Simulation summary

We ran rSCAN on rhombohedral ordered Ca0.5Sr0.5S0.5Te0.5 (No. 160) and found that its mean electron mass is 0.39 electron masses.
We ran DFT (LDA) on orthorhombic Ta2HfW5 (No. 25) (remark: doubtful: it includes the strain energy of another functional's geometry) and found that its energy of formation is 0.14 eV per atom.
We ran optPBE-vdW on monoclinic Zr2HfNbSe8 (No. 12) (-1% (100) biaxial strain) and found that its volume is 25.1 Å³ per atom.
When cubic Cs2SrMnBr6 (No. 225) is calculated with DFT-HSE06, the lattice constant a is 11.39 Å, the density is 3.988 g/cm³, the mean distance to the nearest neighbour is 2.994 Å and the mean distance from Br to its 2 nearest neighbours is 2.848 Å.